| Crystal | Functional | Remark | Bulk static εzz of the film material (z along the film normal) | Optical permittivity ε_opt of the film material (bulk crystal, along the film normal) |
|---|---|---|---|---|
| fcc Rh(110) covered by cubic BN(110) | r²SCAN+rVV10 | this method missed its lab check | 6.94 | 4.47 |